Calculated properties

non-crystalline Fe-B-P (17 at.% B and 16 at.% P, balance Fe); DFT (r2SCAN) (remark: a learned potential made the glass; this method failed its lab check); phononic thermal conductivity kph at 300 K: 0.79 W/m·K
non-crystalline Fe-B-Si (16 at.% B and 7 at.% Si, balance Fe); DFT (r2SCAN) (remark: a learned potential made the glass; this method failed its lab check); phononic thermal conductivity kph at 300 K: 0.90 W/m·K
non-crystalline Fe-B-Hf (15 at.% B and 11 at.% Hf, balance Fe); DFT (r2SCAN) (remark: a learned potential made the glass; this method failed its lab check); phononic thermal conductivity kph at 300 K: 0.69 W/m·K
amorphous Fe71Zr14Co9Si6; DFT (r2SCAN) (remark: a learned potential made the glass; some cells are partly ordered; this method failed its lab check); phononic thermal conductivity kph at 300 K: 0.82 W/m·K